Calculated properties

At the r²SCAN level, ZrRu3B in Pm-3m, #221 shows a theoretical density of 9.740 g/cm^3, a mean nearest-neighbour (NN) spacing of 2.222 Å, a cell length a of 4.103 Å and an average distance from the Zr site to its 12 nearest neighbors of 2.901 Å. At the HSE level, Ba2GaAl in R3m, #160 shows a formation energy of -0.36 eV per atom.